DFT results

monoclinic SnGe5 in P2_1/m, biaxially strained by +0.5% in the (001) plane | PBEsol | calculated band-gap energy 0.0 eV
cubic ZnCoRhTa in F-43m, ε_biax = +3.6% in the (110) plane, all other strains zero | PBEsol | magnetic moment per atom 0.2 μB per atom
monoclinic Ti2ZrPb3O9 in Pm, ε_[001] = +2.4%, uniaxial | r2SCAN (remark: doubtful) | mh* (harmonic average over directions) 0.565 m_e
Hf4ScGaN2 in P-6m2 | LDA | DOS within ~0.2 eV of EF 0.590 states/eV per atom
triclinic C6H16Al2Cl4N2 in P-1, 0.5 GPa | GLLB-SC | mh* (harmonic average over directions) 3.128 m_e
orthorhombic Ga2CuIr2CrTi2 in Fmm2 | r2SCAN | crystal density 10.93 g/cm^3 | mean nearest-neighbor separation 2.592 Å | a-axis lattice constant 8.559 Å | lattice parameter b 8.576 Å | unit-cell parameter c 12.18 Å
trigonal Zn2Sn2TeSSe2 in P3m1, 6 GPa | r2SCAN+rVV10 | mean atomic volume 24 Å^3/atom
triclinic C10H4O2Se4 in P-1 | rVV10 (remark: doubtful: the cell isn't fully relaxed) | heat of formation -0.1 eV per atom